DFT results

According to GGA-PBEsol, cubic PbCaK$_{2}$Cl$_{6}$ [Fm$\bar{3}$m, no. 225] has a hole mass (harmonic mean over directions) of 0.969 m_e and a median energy of the optical transitions of 7.693 eV.